{"compound": "α-cristobalite SiO2 (101) with silanol number α_OH = 4.9 nm⁻² (single silanols)", "system": "Sb atom (in C6H18ClInSbSi2; bonded to 2 Si and In) of the adsorbed product of the step O-InCl2* + Sb(SiMe3)3 → O-InCl(Sb(SiMe3)2)* + SiMe3Cl (earlier: InCl3 monomer binds at O-H and loses Cl as HCl), surface coverage 0.61 nm⁻²", "method": "PBEsol ΔSCF on r2SCAN+rVV10 geometries", "remark": "its lab check passed, but had no case like this; its calibration, in a metal, may not carry over; the product may have lower forms; less sure, as electrons probably drifted into a level that the hole pulls down", "core-level Sb 3d5/2 binding energy (from the vacuum level of the adsorbate-free surface, calibrated to one measured line) [eV]": 533.68}